Computed values

DFT (PBEsol) predicts that CaZn2P2 (calcium zinc phosphide) [P-3m1] has an E_form of -0.71 eV/atom.
PET-OMAD-S (machine-learned potential) gives B3PAsSb [Imm2] a bulk modulus B0 of 131 GPa.